{"compound": "molybdenum", "space_group": "Im-3m", "system": "freestanding (100) thin film (t = 1.1 nm), 7 atomic layers, with 10.1 H atoms/nm² adsorbed in an ordered layer on the top face, 300 K, current along [001]", "method": "r2SCAN meta-GGA", "remark": "not checked against measurements; for the clean film: magnetic here, unlike the bulk, perhaps spuriously; for the clean film: functionals differ widely on its moments", "ballistic conductance ratio G/G_clean (same crystallographic direction)": 1.03}
{"compound": "moly disilicide", "space_group": "I4/mmm", "system": "freestanding (001) thin film (t = 0.78 nm), 6 atomic layers, both faces Si-terminated and cut 1.29 Å above the next Mo layer, with 9.7 Cl atoms/nm² adsorbed in an ordered layer on the top face, 300 K, current along [010]", "method": "PBEsol on rescaled r²SCAN geometries", "remark": "not checked against measurements; the adsorbed atoms are so close that they probably repel and overlap; for the clean film: very sensitive to the Fermi level", "ballistic conductance ratio G/G_clean (same crystallographic direction)": 1.54}
{"compound": "elemental rhodium", "space_group": "Fm-3m", "system": "freestanding (100) thin film (t = 0.76 nm), 4 atomic layers, with 6.9 O atoms/nm² adsorbed in an ordered layer on the top face, 300 K, current along [011]", "method": "RPBE on rescaled r²SCAN geometries", "remark": "not checked against measurements; for the clean film: functionals differ widely on its moments", "ballistic conductance ratio G/G_clean (same crystallographic direction)": 0.644}
{"compound": "MoP", "space_group": "P-6m2", "system": "free-standing 0.8 nm thick (0001) film, 5 atomic layers, both faces Mo-terminated, with 5.5 N atoms/nm² adsorbed in an ordered layer on the top face, 300 K, current along [1-100]", "method": "PBEsol on rescaled r²SCAN geometries", "remark": "not checked against measurements; for the clean film: functionals differ widely on its moments", "ballistic conductance ratio G/G_clean (same crystallographic direction)": 0.462}
{"compound": "tantalum(III) nitride", "space_group": "P-6m2", "system": "freestanding (0001) thin film (t = 0.72 nm), 5 atomic layers, both faces Ta-terminated, with 6.7 N atoms/nm² adsorbed in an ordered layer on the top face, 300 K, current along [1-100]", "method": "RPBE on rescaled r²SCAN geometries", "remark": "not checked against measurements; for the clean film: functionals differ widely on its moments", "ballistic conductance ratio G/G_clean (same crystallographic direction)": 0.795}
{"compound": "nickel monosilicide", "space_group": "Pnma", "system": "freestanding (001) thin film (t = 0.84 nm), 12 atomic layers, both faces Si-terminated and cut 0.59 Å above the next Ni layer, with 5.9 F atoms/nm² adsorbed in an ordered layer on the top face, 300 K, current along [010]", "method": "r2SCAN meta-GGA", "remark": "not checked against measurements; for the clean film: a slightly lower magnetic state may exist", "ballistic conductance ratio G/G_clean (same crystallographic direction)": 0.871}
{"compound": "nickel monoaluminide", "space_group": "Pm-3m", "system": "freestanding (100) thin film (t = 0.72 nm), 5 atomic layers, both faces Al-terminated, with 6.1 F atoms/nm² adsorbed in an ordered layer on the top face, 300 K, current along [011]", "method": "PBEsol on rescaled r²SCAN geometries", "remark": "not checked against measurements; for the clean film: a slightly lower magnetic state may exist", "ballistic conductance ratio G/G_clean (same crystallographic direction)": 0.662}